Crystal & Symmetry & Case & Functional & Remark & Result \\
\hline
wurtzite GaN & P63mc & Li on Ga's site, net spin 3 μB at charge +1 and 2 μB at charge 0 & DD-r²SCAN & the same atoms are lower as another defect; the spin is unsure & mass-weighted lattice relaxation ΔQ between the +1 and 0 charge states 1.81 amu^½ Å; largest single-atom relaxation between charge states +1 and 0 0.15 Å \\
bixbyite In2O3 & Ia-3 & vacancy of O next to interstitial H, net spin 0 μB at charge +3 and 1 μB at charge +2 & r2SCAN & one charge is never the lowest (negative U); the pair isn't bound at some charges & mass-weighted lattice relaxation ΔQ between the +3 and +2 charge states 1.73 amu^½ Å; largest single-atom relaxation between charge states +3 and +2 0.08 Å \\
β-Si3N4 & P63/m & interstitial Si, net spin 1 μB at charge -1 and 0 μB at charge -2 & HISS & - & mass-weighted lattice relaxation ΔQ between the -1 and -2 charge states 4.16 amu^½ Å; largest single-atom relaxation between charge states -1 and -2 0.40 Å \\
InGaZnO4 & P2/m & interstitial N, with its cations ordered, net spin 0 μB at charge +3 and 1 μB at charge +2 & HISS & an unsure charge correction & mass-weighted lattice relaxation ΔQ between the +3 and +2 charge states 3.51 amu^½ Å; largest single-atom relaxation between charge states +3 and +2 0.16 Å \\
beta-Ga2O3 & C2/m & vacancy of Ga, on the Ga site with 4 O neighbours at a mean 1.84 Å, net spin 2 μB at charge -1 and 1 μB at charge -2, in a metastable form at charge -1 & HSE06 & one charge is never the lowest (negative U) & mass-weighted lattice relaxation ΔQ between the -1 and -2 charge states 2.46 amu^½ Å; largest single-atom relaxation between charge states -1 and -2 0.14 Å \\
AlN (aluminum nitride) & - & zirconium atom occupying an aluminum lattice site, net spin 0 μB at charge +1 and 1 μB at charge 0 & HISS & - & mass-weighted lattice relaxation ΔQ between the +1 and 0 charge states 1.72 amu^½ Å; largest single-atom relaxation between charge states +1 and 0 0.15 Å \\
sapphire (Al$_2$O$_3$) & - & gold interstitial, net spin 1 μB at charge +2 and 0 μB at charge +1 & DD-r²SCAN & the same atoms are lower as another defect; it has rearranged away from the named sites & mass-weighted lattice relaxation ΔQ between the +2 and +1 charge states 5.97 amu^½ Å; largest single-atom relaxation between charge states +2 and +1 0.40 Å \\
Si & - & substitutional gold atom paired with a substitutional aluminum atom, net spin 2 μB at charge 0 and 1 μB at charge -1 & HSE06 & the spin is unsure & mass-weighted lattice relaxation ΔQ between the 0 and -1 charge states 2.35 amu^½ Å; largest single-atom relaxation between charge states 0 and -1 0.12 Å \\
near-interface hydrogen interstitial in SiO$_2$/Si(001) model 3 & - & 5.6 Å into the amorphous SiO2 from interface 1, bonded to 1 O at charge +1, bonded to 1 Si at charge -1 & HSE06 & one site in one model; its depth differs with its charge; this method missed its lab check; includes rebonding & 1D configuration coordinate offset ΔQ, charge states +1/-1 8.0 amu^½ Å \\
ordered Hf$_{0.5}$Zr$_{0.5}$O$_2$ & Pc & cobalt atom occupying a hafnium lattice site, net spin 2 μB at charge +1 and 3 μB at charge 0, in a metastable form at charge 0 & r2SCAN & the same atoms are lower as another defect & mass-weighted lattice relaxation ΔQ between the +1 and 0 charge states 3.01 amu^½ Å; largest single-atom relaxation between charge states +1 and 0 0.32 Å \\
baddeleyite-type HfO$_2$ & - & oxygen monovacancy paired with a zirconium atom occupying a hafnium lattice site, on the O site with 4 Hf neighbours at a mean 2.20 Å, net spin 1 μB at charge -1 and 0 μB at charge -2 & DD-r²SCAN & the spin is unsure & mass-weighted lattice relaxation ΔQ between the -1 and -2 charge states 2.01 amu^½ Å; largest single-atom relaxation between charge states -1 and -2 0.09 Å \\
zircon-type HfSiO$_4$ & - & hafnium monovacancy, net spin 0 μB at charge 0 and 1 μB at charge -1 & HSE06 & one charge is never the lowest (negative U) & mass-weighted lattice relaxation ΔQ between the 0 and -1 charge states 6.13 amu^½ Å; largest single-atom relaxation between charge states 0 and -1 0.87 Å \\